Computed values

HSE06 predicts that a N-site vacancy neighboring a Be-on-B substitution in h-BN (at the measured lattice, charge -1, spin 1/2, about C2v symmetry, nucleus: B with 3 N at 1.40 to 1.46 Å, 2.59 Å from the atom with the most spin, mean of 2 alike) has a ¹¹B quadrupolar coupling constant CQ of 3.66 MHz, a quadrupole asymmetry parameter of 0.24, a spin-up minus spin-down electron count in the atom's Voronoi cell of 0.020 electrons, a s-orbital spin population in the atom's PAW sphere of 0.001 electrons and a net p-electron spin within the atom's projector augmented-wave sphere of 0.012 electrons.